Calculated properties

Within HSE06-D3(BJ)//r²SCAN+rVV10 with a ωB97M-V cluster correction, the etch step (*O)2Si(OH)2 + H2O(g) + NH3(g) → (*O)Si(OH)3 + *OH + NH3(g) (H2O breaking the Si-O back bond, with NH3 as the proton's relay) on hydroxylated α-quartz SiO2(0001) (9.7 geminal silanols/nm²) (supercell cross-section 1.44 nm²) (remark: not checked against measurements) is found to have a pre-reaction coadsorption energy of the two molecules (negative values indicate binding) of -1.06 eV, an E_rxn (non-interacting products minus non-interacting reactants) of 0.61 eV and an E(adsorbed products) − E(separated reactants) of 0.22 eV.